{"compound": "TaWC", "space_group": "P3m1", "system": "neutral Ta-on-W antisite, 27-atom cell", "method": "DFT (PBEsol)", "density of electronic states g(E) within roughly 0.4 eV on either side of the Fermi level [states/eV per atom]": 0.342}
{"compound": "Ta3Nb3Fe7", "space_group": "R3m", "method": "optB86b-vdW", "density of electronic states g(E) within roughly 0.4 eV on either side of the Fermi level [states/eV per atom]": 1.172, "spin polarisation of the electronic states near the Fermi level [%]": -7.15, "largest local spin magnetic moment μ_spin [Bohr magnetons]": 1.221}
{"compound": "tetraindium tritelluride", "space_group": "R-3m", "system": "substitutional As impurity at the In site (next to 6 Te), 1 out of 16", "method": "DFT (PBEsol)", "density of electronic states g(E) within roughly 0.4 eV on either side of the Fermi level [states/eV per atom]": 0.402}
{"compound": "PtCoO2 delafossite", "system": "substitutional Cu impurity at the Co site, Cu doping level: 25%", "method": "DFT (PBE)", "density of electronic states g(E) within roughly 0.4 eV on either side of the Fermi level [states/eV per atom]": 0.446, "spin polarisation of the electronic states near the Fermi level [%]": -20.19, "largest local spin magnetic moment μ_spin [Bohr magnetons]": 0.647}
{"compound": "BaPd2SbBi", "space_group": "Pmm2", "method": "DFT (PBEsol)", "density of electronic states g(E) within roughly 0.4 eV on either side of the Fermi level [states/eV per atom]": 0.529}
{"compound": "In4PAsSb2", "space_group": "R3m", "system": "neutral P-on-As antisite, 32-atom cell", "method": "DFT (PBEsol)", "remark": "doubtful", "density of electronic states g(E) within roughly 0.4 eV on either side of the Fermi level [states/eV per atom]": 0.071}
{"compound": "Cu3Sn", "space_group": "P6_3/mmc", "method": "DFT-LDA", "density of electronic states g(E) within roughly 0.4 eV on either side of the Fermi level [states/eV per atom]": 0.256}
{"compound": "W3Ge2Si4", "space_group": "I4/mmm", "system": "Al substituting for Ge, 25% Al", "method": "DFT (PBEsol)", "remark": "doubtful", "density of electronic states g(E) within roughly 0.4 eV on either side of the Fermi level [states/eV per atom]": 0.224}
{"compound": "ordered Ta0.5Nb0.5P", "space_group": "Cm", "system": "substitutional W impurity at the Nb site (site 1 of 3), 1 out of 9", "method": "DFT (PBE)", "density of electronic states g(E) within roughly 0.4 eV on either side of the Fermi level [states/eV per atom]": 0.229}
{"compound": "Rh3Bi2S2", "space_group": "C2/m", "system": "Sn substituting for Bi (site 1 of 2), 25% Sn", "method": "DFT (PBEsol)", "density of electronic states g(E) within roughly 0.4 eV on either side of the Fermi level [states/eV per atom]": 0.510}
{"compound": "lithium iron arsenide", "space_group": "P4/nmm", "method": "WC", "density of electronic states g(E) within roughly 0.4 eV on either side of the Fermi level [states/eV per atom]": 0.662, "spin polarisation of the electronic states near the Fermi level [%]": -25.14, "largest local spin magnetic moment μ_spin [Bohr magnetons]": 0.313}
{"compound": "potarite (PdHg)", "space_group": "P4/mmm", "system": "neutral Hg vacancy, 32-atom cell", "method": "r2SCAN meta-GGA", "density of electronic states g(E) within roughly 0.4 eV on either side of the Fermi level [states/eV per atom]": 0.261}